DFT results

Within revTPSS, Al2O6SrTi (P4/mmm, #123) is found to have a hole effective mass mh* harmonically averaged over directions of 0.618 m0.
Within GGA-PBEsol, NaKGeF6 (F-43m) (remark: doubtful) is found to have a hole effective mass mh* harmonically averaged over directions of 4.517 m0.
ordered AlP0.75As0.25 (Pm, #6) was studied in GGA-PBEsol, where its hole effective mass mh* harmonically averaged over directions equals 0.385 m0, its shear modulus (VRH average) equals 42.48 GPa, its E_Hill equals 108.9 GPa, its polycrystalline Poisson's ratio ν (Hill average) equals 0.281 and its empirically estimated Vickers hardness equals 6.414 GPa.
Within GGA-PBE, O6SnSr2Ti (I4/m, #87) (remark: doubtful) is found to have a hole effective mass mh* harmonically averaged over directions of 1.786 m0.
ordered Mg0.5Zn0.5O (Cm, #8) was studied in PW91, where its hole effective mass mh* harmonically averaged over directions equals 0.870 m0.
Within GGA-PBE, AsO10PSb2 (C2, #5) (remark: doubtful) is found to have a hole effective mass mh* harmonically averaged over directions of 2.386 m0.
S8Sn3Zr (R-3m, #166) (-0.75% isotropic strain within the (0001) plane) was studied in GGA-PBE, where its hole effective mass mh* harmonically averaged over directions equals 0.934 m0, its E(ε) − E(0) equals 0.747 meV per atom and its direction-averaged in-plane stress σip (positive for tension) equals -0.660 GPa.
ZnSn3O4 (P4mm) was studied in rev-vdW-DF2, where its hole effective mass mh* harmonically averaged over directions equals 0.948 m0.
Within r²SCAN, In2O3 (C2/m) (+1% biaxial strain in the (100) plane) (remark: doubtful) is found to have a hole effective mass mh* harmonically averaged over directions of 2.337 m0.
GeO6Zr2 (C222, #21) was studied in GGA-PBE (remark: doubtful), where its hole effective mass mh* harmonically averaged over directions equals 3.211 m0.
Within PW91, ordered AlSb0.5As0.5 (P-4m2, #115) is found to have a hole effective mass mh* harmonically averaged over directions of 0.175 m0.
ordered Si0.5Ge2.5N4 (Cc, #9) (-1.6% isotropic strain within the (001) plane) was studied in GGA-PBEsol (remark: doubtful), where its hole effective mass mh* harmonically averaged over directions equals 1.646 m0.